Computed values

We ran DFT-r2SCAN on BaLi6Pd (Cm) and found that its min. optical phonon freq. is 51 1/cm, its highest Γ-point phonon frequency without LO–TO splitting is 394 1/cm and its ν(Ba) for oscillation in unison with its own images is 63 1/cm. When B2BeMg2Rh5 (P4/mbm) is calculated with DFT-r2SCAN, the magnetic moment is 0.00 μB/atom. We ran DFT-r2SCAN on Mg2TiSiO6 (R3) and found that its εs is 13.5. We ran DFT-r2SCAN on BiO6Ra2Y (Fm-3m) and found that its bulk modulus is 125 GPa.